DFT results

Task: estimate the DFT-HSE06 result for Ba substituting for Ca in CaSi2 (I41/amd) (1 in 10) (remark: doubtful: it includes the strain energy of another functional's geometry).
Answer: substitution energy 0.25 eV

Q: What does DFT-PBEsol give for the Pd2HoSi2(100) surface (I4/mmm) (film thickness 4.1 Å) (remark: doubtful)?
A: The density of states within about 0.2 eV of the Fermi level is 2.124 states/eV per atom and the spin polarisation near the Fermi level is -65.43 %.